Simulation summary

r2SCAN+rVV10 gives anatase TiO2 with 1 Ti replaced by Zn plus 1 Zn interstitial per 16 f.u. (minimum-energy arrangement among those tried, cell and ions relaxed to zero stress, Pmm2) (remark: not checked against measurements; functionals give different space groups) an average Zn bond length of 2.018 Å, a smallest nearest-neighbor distance around Zn of 1.983 Å, an effective coordination number (ECoN) of Zn of 5.1, an average Ti bond length of 1.946 Å, a smallest nearest-neighbor distance around Ti of 1.842 Å and an effective coordination number (ECoN) of Ti of 5.8.
r2SCAN+rVV10 predicts that O-deficient, Zn-doped monoclinic Hf0.5Zr0.5O2 (P21/c), 3.12% of cation sites holding Zn and 1.56% of O sites empty for charge neutrality (polar-phase (001) in-plane lattice, ε_∥ = +2%, this phase in its lowest-energy epitaxial orientation, single quasirandom Zr16Hf15ZnO63 supercell) has an average bond length of Zn of 2.108 Å.